Simulation summary

Q: What does DFT-r2SCAN give for In4Sr (Cmcm, orthorhombic)?
A: The bare plasma frequency ωpl is 5.58 eV, the rms electron group velocity at EF is 8.61 ×10⁵ m/s, the ρ·λ is 14.3 ×10⁻¹⁶ Ω m², the min. plasma freq. is 4.85 eV, the largest intraband plasma frequency is 6.22 eV and the ρ0λ along the best axis is 12.0 ×10⁻¹⁶ Ω m².

Q: What does r2SCAN+rVV10 give for NpRbS3 (Pm-3m, cubic)?
A: The mass density is 5.03 g/cm3.

Task: estimate the r2SCAN + SOC result for K2CsAt3 (P-3m1, trigonal).
Answer: SOC-induced valence-band spin splitting 0.00 meV, VB spin-splitting coefficient α 0.00 eV Å, spin splitting ΔCB 0.00 meV and spin-splitting parameter α of the conduction band 0.00 eV Å

Task: estimate the DFT-r2SCAN result for Pt3Fe (C2/m, monoclinic).
Answer: calculated Eg 0.00 eV